Calculated properties

[PBEsol] intermetallic WPt3 (P6_3/mmc, #194), (10-10) surface plane, thickness t = 9.5 Å: computed Eg = 0.00 eV
[HSE03] Ba2AuP (barium gold phosphide) (Fm-3m, #225): computed Eg = 0.92 eV
[PBEsol] ordered In0.4Ga0.6P0.4Sb0.6 (Cm, #8): computed Eg = 0.00 eV
[HSE06] ordered Mg6ZnIn1.5Ga0.5 (P-6, #174): computed Eg = 0.00 eV